First-principles data

HSE06-D3(BJ)//r²SCAN+rVV10 run on MnCl₂ surface with (101̄4) orientation, reaction Mn* + Cl* + C2H6(g) → Mn(C2H5)* + HCl(g) at a top Mn atom (originally bonded to 5 Cl), 1.58 nm² cell (remark: not checked against measurements) finished: reaction energy of the ligand's uptake = 2.71 eV
rev-vdW-DF2//r²SCAN+rVV10 run on NiCl₂(101̄4) with an extra NiCl₂ formula unit, reaction Ni* + Cl* + HBr(g) → NiBr* + HCl(g) at the added Ni atom (originally bonded to 4 Cl), 1.44 nm² cell (remark: not checked against measurements; its electronic state is in doubt) finished: reaction energy of the ligand's uptake = -0.28 eV
RPBE//r²SCAN+rVV10 run on a-HfOF₂, reaction Hf* + F* + SiI4(g) → HfI* + SiFI3(g) at a top Hf atom (originally bonded to 6 F), 1.39 nm² cell (remark: not checked against measurements; one site of one small amorphous model) finished: reaction energy of the ligand's uptake = 0.01 eV
HSE06-D3(BJ)//r²SCAN+rVV10 run on chlorinated monoclinic HfO2(-111), with 9.2 Cl per nm², reaction Hf(CH3COO)3* + Cl* + CH3COOH(g) → Hf(CH3COO)4* + HCl(g) at a top Hf atom (originally bonded to 4 O and 3 Cl), 1.31 nm² cell (remark: not checked against measurements; includes the strain of a crowded layer; may include a rearrangement of the surface) finished: reaction energy of the ligand's uptake = -0.18 eV
rev-vdW-DF2//r²SCAN+rVV10 run on HfF4(100) with one added HfF4 unit, reaction Hf(NMe2)* + F* + Ga(NMe2)3(g) → Hf(NMe2)2* + GaF(NMe2)2(g) at the added Hf atom (originally bonded to 6 F), 1.52 nm² cell (remark: not checked against measurements) finished: reaction energy of the ligand's uptake = 0.39 eV
RPBE//r²SCAN+rVV10 run on bare m-ZrO₂(1̄11) surface, reaction Zr(OiPr)* + iPrOH(g) → Zr(OiPr)2* + H* (on O) at a top Zr atom (originally bonded to 6 O), 1.33 nm² cell (remark: not checked against measurements) finished: reaction energy of the ligand's uptake = -0.09 eV
r²SCAN+rVV10 run on α-PdCl₂ (110), reaction Pd* + en(g) → Pd(en)* (en = ethylenediamine) at a top Pd atom (originally bonded to 4 Cl), 1.55 nm² cell (remark: not checked against measurements) finished: reaction energy of the ligand's uptake = -1.57 eV
rev-vdW-DF2//r²SCAN+rVV10 run on YF₃ surface with (010) orientation, reaction YBr* + F* + HBr(g) → YBr2* + HF(g) at a top Y atom (originally bonded to 8 F), 1.66 nm² cell (remark: not checked against measurements) finished: reaction energy of the ligand's uptake = 0.14 eV
RPBE//r²SCAN+rVV10 run on bare amorphous Al₂O₃ surface, reaction AlCl3* + pyridine(g) → AlCl3(py)* (py = pyridine) at a top Al atom (originally bonded to 3 O), 1.11 nm² cell (remark: not checked against measurements; a state may be metastable; one patch of a glass that a learned potential made) finished: reaction energy of the ligand's uptake = -0.57 eV
ωB97M-V//r²SCAN+rVV10 run on α-AlF₃(011̄2) at the pentacoordinated surface site, reaction Al* + F* + CH3COOH(g) → Al(CH3COO)* + HF(g) at a top Al atom (originally bonded to 5 F), 1.92 nm² cell (remark: not checked against measurements) finished: reaction energy of the ligand's uptake = -1.28 eV
RPBE//r²SCAN+rVV10 run on 3/4-ML F-covered GaN(0001) (ML = one F per top Ga), reaction Ga* + F* + Si(CH3)3(OCH3)(g) → Ga(OCH3)* + SiF(CH3)3(g) at a top Ga atom (originally bonded to 3 N and 3 F), 1.40 nm² cell (remark: not checked against measurements; the polar slab has an unscreened field) finished: reaction energy of the ligand's uptake = -0.76 eV
ωB97M-V//r²SCAN+rVV10 run on (1̄11)-oriented β-ZrF₄ surface, reaction ZrI* + F* + SiI4(g) → ZrI2* + SiFI3(g) at a top Zr atom (originally bonded to 6 F), 1.80 nm² cell (remark: not checked against measurements) finished: reaction energy of the ligand's uptake = 0.28 eV
rev-vdW-DF2//r²SCAN+rVV10 run on ScF3(100) at its sixfold site, reaction ScI2* + F* + HI(g) → ScI3* + HF(g) at a top Sc atom (originally bonded to 6 F), 1.62 nm² cell (remark: not checked against measurements; a state may be metastable) finished: reaction energy of the ligand's uptake = 1.07 eV
r²SCAN+rVV10 run on fluorinated bixbyite Y₂O₃(111) with 3.1 F/nm², reaction Y(NMe2)* + F* + Ga(NMe2)3(g) → Y(NMe2)2* + GaF(NMe2)2(g) at a top Y atom (originally bonded to 3 O and 3 F), 1.94 nm² cell (remark: not checked against measurements; a state may be metastable) finished: reaction energy of the ligand's uptake = 1.38 eV
r²SCAN+rVV10 run on a-GaF₃, reaction Ga* + F* + HCOOH(g) → Ga(HCOO)* + HF(g) at a top Ga atom (originally bonded to 5 F), 1.39 nm² cell (remark: not checked against measurements; one site of one small amorphous model) finished: reaction energy of the ligand's uptake = -0.45 eV
rev-vdW-DF2//r²SCAN+rVV10 run on (111)-oriented β-PbF₂ surface, reaction Pb(NMe2)* + F* + HNMe2(g) → Pb(NMe2)2* + HF(g) at a top Pb atom (originally bonded to 7 F), 1.35 nm² cell (remark: not checked against measurements; may include a rearrangement of the surface) finished: reaction energy of the ligand's uptake = 1.43 eV